Calculated properties

Calculations on an ordered monolayer of the carboxylic acid C19H38O2 (R-COOH → RCOO* + H*, R = octadecyl, H* on a surface anion) on clean alpha-Al2O3 (1-102) (packing density 2.74 molecules/nm², 2 per supercell) with rev-vdW-DF2 (remark: this kind of calculation missed its lab check; such changes were mostly too negative) yield a change in work function after coating, taken as the vacuum-level step with band bending neglected of -1.07 eV. With binary-encounter-Bethe (BEB) theory on G0W0 levels//ωB97X-D3(BJ), we obtain for gaseous TiCl2I (name: dichloroiodotitanium) (remark: not checked against measurements) a peak electron-impact total ionization cross section (TICS) of 15.5 Å² and an electron impact energy at maximum σ_ion of 64 eV. With HSE06 on r²SCAN geometries, we obtain for an O atom (bonded to 1 In, 1 Ga and 1 Zn; 3.70 Å from the defect) at an O vacancy (charge +2; the missing O was bonded to 2 In and 1 Zn; nearest metals Zn at 1.9 Å, In at 1.9 Å, In at 2.3 Å, In at 3.1 Å and In at 3.2 Å) in amorphous In-Ga-Zn-O (In:Ga:Zn = 4:1:1) (remark: such values missed their lab check; a learned potential made the glass) a NQCC C_Q for ¹⁷O of -3.79 MHz. Calculations on substitutional Rh on the Pb site (Rh(Pb)) in galena (lead sulphide) (No. 225) with r²SCAN+rVV10 with HSE06 band edges (remark: this method missed its lab check) yield a maximum stable charge state of 1 e. Calculations on InP (F-43m) with Sn on 1.56% of the P sites (3.1×10²⁰ cm⁻³) (periodic array of neutral dopants, at the undoped r2SCAN+rVV10 lattice) with DFT-r2SCAN (remark: not checked against measurements) yield an average relative lattice constant change expected on relaxing the supercell of 0.175 %, a doping-induced linear strain coefficient β (ε = βN) of 5.72 Å3 and a calculated energy gap change attributable purely to doping-induced lattice strain of -0.031 eV. With DFT-r2SCAN, we obtain for substitutional Ga on the Hf site complexed with substitutional Y on the Zr site (Ga(Hf)–Y(Zr)) in HZO (No. 7) (ordered alloy, lowest-energy configuration for each charge state) (remark: not checked against measurements) a lowest principal elastic dipole moment at charge 0 (positive sign: defect expands the lattice) of 5.6 eV, a median of the three elastic dipole tensor eigenvalues for the defect with charge 0 (positive when the crystal tends to expand) of 13.5 eV and a highest principal component of the elastic dipole tensor, P_max (charge state 0, positive for expansion of the host) of 15.9 eV. With G0W0@r²SCAN + r²SCAN relaxation energies, we obtain for substitutional Nb on the Mg site (Nb(Mg)) in MgZn3Se4 (No. 215) (alloy with an ordered atomic arrangement) (remark: less sure for a partly filled d or f shell; an unsure finite-size correction; the host's gap may be too narrow; not converged with the cell's size; not checked against measurements) a triple donor level (+2/+3) above E_v of 0.59 eV. With DFT-r2SCAN, we obtain for an O atom (neighbours Ga at 1.86 Å (which has 3 O), Ga at 1.88 Å (4 O), Zn at 1.96 Å (4 O); 2.74 Å from the defect) at an O vacancy with one H 3.6 Å away (charge 0; as H on metal; the missing O was bonded to 1 Ga and 3 Zn; the metals nearest to the vacant site are Zn at 1.4 Å, Ga at 1.8 Å, Ga at 3.2 Å, Zn at 3.4 Å and Ga at 3.6 Å) in amorphous In-Ga-Zn-O (In:Ga:Zn = 1:3:2) (remark: a learned potential made the glass; this form is never the stable one in HSE06) a s-channel spin population in the atom's projector augmented-wave sphere of 0.006 electrons and a p spin population ρ_p inside the atom's PAW sphere of 0.051 electrons. Calculations on the aqueous cleavage of the Si-C bond of Si(OH)F2-CH3 (a cluster model of a low-k organosilicate) by two HF (3 further explicit waters, etchant at 1 mol/L, its parts already together, associative path) with DLPNO-CCSD(T)/CBS//B3LYP-D4 plus ωB97M-V/SMD solvation (remark: this method missed its lab check; a structure keeps a stray imaginary mode) yield a Gibbs energy of the first transition state relative to the separated reactants (2 Si-F bonds form and 3 H transfers, 25 °C) of 145.4 kJ/mol. With rev-vdW-DF2, we obtain for NF3 on the bare palladium (111) surface (0.95 intact molecules per nm²) (remark: the same calculation in r2SCAN+rVV10 missed its lab check; at best metastable, as a reacted form is lower in r2SCAN+rVV10) an energy of adsorption, negative when adsorption is favorable of -0.25 eV. With r²SCAN ΔSCF on r²SCAN+rVV10 geometries, we obtain for an O atom (in ClOS; bonded to S, and to Si of the surface) of reacted SOCl2 (split into ClOS (on Si) and Cl (on Si)) on Si(111), with one H on each top Si atom (coverage 0.87 per nm²) (remark: its lab check passed, but had no case like this; other products may be lower) an E_B(O 1s) (adsorbate-free surface E_vac = 0, calibrated to one experimental line) of 536.74 eV. With r²SCAN on HSE06 geometries, we obtain for substitutional Cd on the Ge site (Cd(Ge)) in rutile germanium oxide (No. 136) (charge -1, spin 1/2, about D2h symmetry, nucleus: Ge with 6 O at 1.85 to 1.91 Å, 3.45 Å from the atom with the most spin, mean of 4 alike) (remark: the isotropic part lacks core polarization) an a_iso(⁷³Ge) of 3.10 MHz and a ⁷³Ge dipolar hyperfine constant T (A∥ = a_iso + 2T) of -0.12 MHz. With RPBE ΔSCF on r²SCAN+rVV10 geometries, we obtain for a surface Co atom (bonded to 9 Co, and to Si of the adsorbate; level with the adsorbate-free surface's top heavy atom) beside the adsorbed product of the step SiCl4 → SiCl3* + Cl* on pristine cobalt (0001) substrate (adsorption density 1.19 nm⁻²) (remark: its lab check passed, but had no case like this; the product may have lower forms; about the mean of a spin-split line) an E_B(Co 2p3/2) − E_B(substrate Co 2p3/2) of 0.04 eV. With PBE0-D3(BJ)/SMD//B3LYP-D4 with no outer waters, we obtain for the aqueous conversion of [Co(C6H6O7)(H2O)3]⁺ (octahedral, singlet, ligand bound by 1 alcohol OH and 2 carboxyl O, protonated at carboxyl O and coordinated alcohol O) to [Co(C6H6O7)(H2O)3]⁺ (octahedral, singlet, ligand bound by 1 alcohol O and 2 carboxyl O, protonated at carboxyl O ×2) (ligand, in any protonation state: citrate) (remark: not checked against measurements; a species may have a lower form) a standard ΔG at 25 °C of -4.4 kJ mol⁻¹. With RPBE on r²SCAN geometries, we obtain for Y diffusion via vacancies in purple gold (No. 225) (on the Al sublattice, in a pair with one Al vacancy) (remark: not checked against measurements; may not be converged with the cell's size) a binding energy of the solute–vacancy pair (positive values mean binding) of 0.60 eV. Calculations on substitutional Fe on the Ga site complexed with substitutional Si on the Ga site (Fe(Ga)–Si(Ga)) in monoclinic gallia (charge +1, spin 5/2, on the Ga site with 4 O at a mean 1.84 Å and the Ga site with 6 O at a mean 2.00 Å, about Cs symmetry, nucleus: Fe with 6 O at 1.95 to 2.12 Å, part of the defect and with the most spin) with r²SCAN on HSE06 geometries yield an integrated spin magnetization in the atom's Voronoi volume of 4.204 electrons.